## Ba$_{8}$Au$_{2}$P (010) surface (space group C2/m), t$_{film}$ = 9.9 Å
GGA-PBEsol results
vacuum work function: 2.21 eV

## Ti$_{3}$MoRh (001) surface (space group Cmcm), t$_{film}$ = 8.8 Å
TM results
vacuum work function: 4.55 eV

## Fe$_{4}$CoPt$_{3}$ (100) surface (space group I4/mmm), t$_{film}$ = 7.5 Å
HSE06 results
remark: doubtful: the cells may be in different spin or electronic states, so their differences needn't come from the stated change
vacuum work function: 4.61 eV

## La$_{3}$AuZn$_{2}$, (110) thin film, thickness of about 8 Å, with substitution of the outermost Au by Ag
HSE06 results
vacuum work function: 3.08 eV

## ordered Zr$_{0.5}$Ti$_{0.5}$N (001) surface (space group I4$_{1}$/amd), t$_{film}$ = 4.4 Å
GGA-PBEsol results
vacuum work function: 2.50 eV

## half-Heusler ZrNiGe (110) surface, t$_{film}$ = 10.3 Å
vdW-DF results
vacuum work function: 3.57 eV

## Pd8As2P (space group C2/m), (100) surface, 20.2 Å film
r²SCAN results
vacuum work function: 4.80 eV

## Sc$_{3}$AsTe (010) surface (space group P2$_{1}$/m), t$_{film}$ = 7.9 Å
GGA-PBEsol results
vacuum work function: 3.54 eV

## MoCr (111) surface (space group Fd$\bar{3}$m), t$_{film}$ = 13.8 Å
LDA results
vacuum work function: 4.51 eV

## VIrCoAl (110) surface (space group F$\bar{4}$3m), t$_{film}$ = 4.2 Å
GGA-PBEsol results
vacuum work function: 4.83 eV

## Ti$_{4}$AlGeN$_{2}$ (11$\bar{2}$0) surface (space group P$\bar{6}$m2), t$_{film}$ = 4.5 Å
HSE06 results
vacuum work function: 3.45 eV

## Pt$_{2}$CuGa (100) surface (space group I4/mmm), t$_{film}$ = 6.0 Å
r²SCAN+SOC results
vacuum work function: 4.94 eV

## Ta4Al2CN (space group P-3m1), (11-20) surface, 6.0 Å film
r²SCAN+SOC results
vacuum work function: 3.79 eV

## RhSn$_{2}$, (101) thin film, ~11 Å thick
HSE06 results
vacuum work function: 4.44 eV

## FeCo$_{6}$Ga$_{3}$ (010) surface (space group P2$_{1}$/m), t$_{film}$ = 4.0 Å
GGA-PBEsol results
vacuum work function: 4.77 eV

## MgIr$_{2}$O$_{6}$ (001) surface (space group P4$_{2}$/mnm), t$_{film}$ = 4.6 Å
GGA-PBEsol results
vacuum work function: 5.26 eV

## La3Pd6Zn2Al (space group P-3m1), (10-10) surface, 9.8 Å film
HSE06 results
vacuum work function: 3.43 eV

## ZrPd4Zn5 (space group P4/mmm), (110) surface, 8.7 Å film
BEEF-vdW results
vacuum work function: 4.61 eV

## TiPt$_{5}$, (100) thin film, thickness of about 10 Å, with substitution of the outermost Pt by Cu
HISS results
vacuum work function: 3.74 eV

## Rh$_{2}$In$_{5}$ (001) surface (space group C2/m), t$_{film}$ = 14.3 Å
LDA results
vacuum work function: 4.01 eV

## LiC6 (space group P6/mmm), (10-10) surface, 3.7 Å film
LDA results
vacuum work function: 6.38 eV

## Zr$_{3}$C$_{2}$N (10$\bar{1}$0) surface (space group P$\bar{3}$m1), t$_{film}$ = 8.5 Å
r²SCAN+SOC results
vacuum work function: 4.12 eV

## TaPd (space group P4/nmm), (100) surface, 8.2 Å film
r²SCAN+SOC results
vacuum work function: 4.06 eV

## Pt$_{2}$Pd$_{7}$ (11$\bar{2}$0) surface (space group P$\bar{3}$1m), t$_{film}$ = 9.5 Å
TM results
vacuum work function: 5.08 eV

## RuCu$_{2}$Al$_{6}$ (10$\bar{1}$0) surface (space group P$\bar{3}$m1), t$_{film}$ = 10.5 Å
r²SCAN+SOC results
vacuum work function: 4.46 eV

## Pd$_{2}$NiAu (11$\bar{2}$0) surface (space group R$\bar{3}$m), t$_{film}$ = 9.6 Å
HSE06 results
vacuum work function: 4.59 eV

## ZnInGa, (001) thin film, ca. 12 Å thick, in the ordered crystal's own setting, outermost Ga sites occupied by Cd
GGA-PBEsol results
vacuum work function: 3.88 eV

## Ca$_{8}$Mg$_{2}$Rh, (001) thin film, ca. 13 Å thick, in the ordered crystal's own setting, outermost Ca sites occupied by Ba
HSE06 results
vacuum work function: 2.51 eV

## Nb2Se, (100) film, about 14 Å thick, with Ta for the outermost Nb
MS-PBEl results
vacuum work function: 3.84 eV

## Mg$_{3}$Rh$_{2}$Zn$_{4}$ (001) surface (space group C2/m), t$_{film}$ = 7.7 Å
r²SCAN+SOC results
vacuum work function: 3.17 eV

## NbPd2 (space group Immm), (010) surface, 9.8 Å film
r²SCAN results
vacuum work function: 4.37 eV

## Pt$_{2}$In$_{3}$, (0001) thin film, thickness of about 11 Å, with substitution of the outermost In by Zn
r²SCAN results
vacuum work function: 4.69 eV